{"formula": "Au₅Pd₄", "sg": "I4/mmm", "case": "(1 1 0) slab, slab thickness = 12.0 Å", "xc": "r²SCAN", "mean distance to the closest neighbouring atom [angstrom]": 2.817, "distance between the top and bottom atomic planes of the slab [angstrom]": 10.06, "minimum nearest-neighbour distance [angstrom]": 2.796}
{"formula": "CdZn4Te5", "sg": "I-4", "case": "(100) surface, 14.6 Å film", "xc": "HSE", "mean distance to the closest neighbouring atom [angstrom]": 2.603, "distance between the top and bottom atomic planes of the slab [angstrom]": 14.62, "minimum nearest-neighbour distance [angstrom]": 2.462}
{"formula": "GeSbTe", "sg": "Pnna", "case": "2D slab, 2-layer", "xc": "rVV10", "theoretical minimum direct band gap [eV]": 0.774}
{"formula": "Cu2AsO4", "sg": "I41/amd", "case": "neutral Cu vacancy, 28-atom cell", "xc": "r²SCAN", "average outward relaxation of the first-neighbor shell around the defect [angstrom]": 0.097, "max. displacement of host atoms [angstrom]": 0.130}
{"formula": "MnBa₂O₄", "sg": "I4/mmm", "case": "(0 0 1) slab, slab thickness = 13.1 Å", "xc": "PBEsol+DMFT", "remark": "not the ground state", "largest local d moment surviving at long times in the paramagnet [μB]": 2.968, "max. d-shell μ_inst [μB]": 3.171}
{"formula": "Zn₂MoHf₂", "sg": "Cmmm", "xc": "GGA-PBEsol", "K0 [GPa]": 132}
{"formula": "Hg₃CdS₂Te₂", "sg": "R3m", "case": "As dopant on a S site (site 2 of 2), 25% As-doped", "xc": "HSE", "theoretical highest occupied to lowest unoccupied eigenvalue gap [eV]": 0.000}
{"formula": "ScCoNiGe2", "sg": "I-4m2", "case": "(100) surface, 5.7 Å film", "xc": "GGA-PBEsol", "net magnetization [μB per atom]": 0.00}
{"formula": "ZrTi₂CrN₄", "sg": "R3m", "case": "(11-20) slab, slab thickness = 6.1 Å", "xc": "r²SCAN", "WF [eV]": 3.42}
{"formula": "HfNb2MoC4", "sg": "C2/m", "case": "(010) surface, 4.7 Å film", "xc": "r²SCAN", "E_surf [J m⁻²]": 3.25}
{"formula": "FeC₆Sn₂N₆", "sg": "P-3", "xc": "LDA", "electron band mass [m_0]": 3.04}
{"formula": "ZrTiSi", "case": "(001) film, about 7 Å thick (on the ordered crystal's own axes), with Nb for the outermost Zr", "xc": "MS-PBEl", "WF [eV]": 3.89}
{"formula": "TlRbS", "sg": "P3m1", "case": "(11-20) slab, slab thickness = 8.6 Å", "xc": "HSE", "theoretical minimum direct band gap [eV]": 2.374}
{"formula": "ZnSb₂", "sg": "P2₁/c", "case": "(0 0 1) slab, slab thickness = 8.6 Å", "xc": "GGA-PBEsol", "theoretical minimum direct band gap [eV]": 0.684}
{"formula": "magnesium sesquicarbide", "sg": "C2/m", "case": "W dopant on a Mg site, 1/16 substitution", "xc": "r²SCAN+rVV10", "energy of substitution [eV]": 3.21}
{"formula": "scheelite-type potassium pertechnetate", "sg": "I4₁/a", "case": "(0 0 1) slab, slab thickness = 12.6 Å", "xc": "HSE", "theoretical minimum direct band gap [eV]": 4.778}